## a-InGaO (In:Ga = 1:1), In atom (bonded to 6 O at 2.10 to 2.37 Å), melt-quench model no. 6, without defects
r2SCAN with semicore states results
remark: such values missed their lab check, which had only other elements; a learned potential made the glass
¹¹⁵In NQCC (C_Q): -207 MHz